BiSiTe3 in R-3, (01-15) surface plane, Te-terminated, with Te, Bi, Si and Te beneath, from the bulk band edges / r²SCAN+rVV10 / ionisation energy: 5.06 eV
germanium diselenide in Fdd2, As_Ge center, 16b (0.12 0.14 -0.02), allowed μi giving the lowest defect E_form / r²SCAN+rVV10 with HSE06 band edges / formation energy at the VBM for charge state +1: -0.29 eV / formation energy at the VBM for charge state 0: 0.97 eV / formation energy at the VBM for charge state -1: 2.38 eV
hafnium titanate in P2/c, (10-1) surface plane, O-terminated, with HfTiO2 beneath / DFT (r2SCAN) / theoretical Eg(surface): 3.27 eV
chalcopyrite silver aluminum sulfide, V_Al center / r²SCAN with HSE06 band edges / (+2/+1) level relative to the valence band maximum: 0.37 eV / (+2/+1) level's depth below the conduction band minimum: 2.79 eV / (+1/0) level relative to the valence band maximum: 0.82 eV / (+1/0) level's depth below the conduction band minimum: 2.33 eV / (-2/-3) level relative to the valence band maximum: 2.12 eV / (-2/-3) level's depth below the conduction band minimum: 1.03 eV
monoclinic zirconia in P21/c, Mg_Zr-Si_Zr / DFT (r2SCAN) (remark: the host may rearrange around Mg_Zr–Si_Zr(+1); a lower state of Mg_Zr–Si_Zr(+1) may be missing) / binding energy of the complex for Mg_Zr^× + Si_Zr^• → (Mg_Zr–Si_Zr)^• (isolated defects minus complex): 1.11 eV
Cu2In2SiS6 in Cc, (20-1) surface plane, terminated by a half layer of S, with S beneath, from the bulk band edges / DFT (r2SCAN) / ionisation energy: 5.77 eV
scandium sulfate in R-3c, (0001) surface plane, Sc-terminated, with 3 O beneath / DFT (r2SCAN) / surface energy: 0.95 J m⁻²
LiVO2(TeO3) in P212121, hole self-trapping / DFT (r2SCAN) / polaron binding energy: 0.71 eV / Et − Ev: 1.73 eV / strain energy of the distorted lattice: 1.02 eV / activation energy for hopping: 0.25 eV
1T-niobium ditelluride in P-3m1, (0001) surface plane, Te-terminated, with Nb beneath / r²SCAN+rVV10 / work function φ: 4.77 eV
IGZO in P2/m, Zn_Ga-V_Ga, ordered alloy phase / hybrid DFT (HSE06) (remark: the host may rearrange around Zn_Ga–v_Ga(0); the host may rearrange around v_Ga(0); v_Ga can rearrange into a lower defect) / binding energy of the complex for EF at midgap (isolated defects minus complex): 0.28 eV / binding energy of the complex for neutral pair from neutral constituents (isolated defects minus complex): 1.16 eV
MnTa2F12 in P-1 / r²SCAN+U+rVV10 / 1L electron affinity: 3.86 eV / M_tot (monolayer): 5 μB per formula unit / out-of-plane distance between a layer's outermost nuclei: 7.57 angstrom / center-to-center distance between adjacent layers in the bulk: 8.34 angstrom / shortest interatomic distance between layers: 2.78 angstrom
Ba3O2S in P-3m1, (10-11) surface plane, terminated by a half layer of S, with Ba beneath / DFT (r2SCAN) / out-of-plane displacement of outer sulfur atoms (positive away from the slab centre): 0.47 angstrom
Mg2ZnN2 in I4/mmm, V_Zn center / r²SCAN with HSE06 band edges (remark: further charges may be stable) / zero-phonon line energy E_ZPL for capture of an electron by the defect with charge +3: 0.83 eV / lattice relaxation energy for electron capture by the +3 charge state: 0.27 eV / emission maximum assuming radiative electron capture by a center of charge +3: 0.56 eV / 300 K emission peak width (FWHM) for capture of a CBM electron by the +3 charge state: 0.28 eV
Ca2SnI6 in P-31m / r²SCAN+rVV10 / 1L electron affinity: 2.81 eV / out-of-plane distance between a layer's outermost nuclei: 3.58 angstrom / monolayer strain on release from the crystal: 0.0 % / center-to-center distance between adjacent layers in the bulk: 6.96 angstrom / shortest interatomic distance between layers: 4.22 angstrom
YCrxMn1−xO3 (x = 0.75) in Pnma, random mixed crystal / r²SCAN+U / site-averaged size of the atomic-sphere spin moment on chromium: 2.36 μ_B / site-averaged size of the atomic-sphere spin moment on manganese: 3.25 μ_B
Mn2Al3 in P4132 / DFT (r2SCAN) / V/N: 14.0 Å³/atom